First-principles data

Formula & Space group & System & Theory & Remark & Result \\
\hline
Cr2GaC & P63/mmc & at 300 K & DFT-r2SCAN & metallic, and in good metals electrons carry most of the heat; the lattice part leaves out scattering by electrons, so may be too high & phonon thermal conductivity 14 W/mK; kL (no isotope scattering) 14 W/mK; lattice thermal conductivity at a grain size of 100 nm 9.3 W/mK; lattice thermal diffusivity αL 4.8 mm²/s; ρc_v 2.81 MJ/(m³ K); Cv-weighted anharmonic phonon linewidth as % of frequency 0.79 \\
triclinic CoMnV4O12 & P1 & at 300 kelvin & r2SCAN+U & - & κL,a 3.4 W/mK; lattice thermal conductivity κl in the b direction 2.0 W/mK; c-axis phonon thermal conductivity kph 2.1 W/mK \\